* alpha-quartz silicon(IV) oxide, C_O–C_Si pair, charge -1, spin 1/2, about C1 symmetry, nucleus: O with 2 Si at 1.60 to 1.63 Å, 2.84 Å from the atom with the most spin: DFT-HSE06 (remark: this charge is never the stable one) local p-channel spin population (PAW-sphere projection) 0.016 electrons